Computed values

## ordered Hf0.5Zr0.5VS2Se2 [C2/m, No. 12]
r2SCAN+rVV10 results
remark: doubtful: it includes the strain energy of another functional's geometry
formation enthalpy: -1.2 eV atom⁻¹

## La2PdAl [P4/mmm, No. 123]
WC results
remark: doubtful: it includes the strain energy of another functional's geometry
formation enthalpy: -0.4 eV atom⁻¹

## Al4N2PAs [Cm]
WC results
remark: doubtful: it includes the strain energy of another functional's geometry
formation enthalpy: -0.7 eV atom⁻¹

## MnFeCo3Ni3 [P4mm, No. 99]
MACE-MPA-0 (machine-learned potential) results
formation enthalpy: 0.0 eV atom⁻¹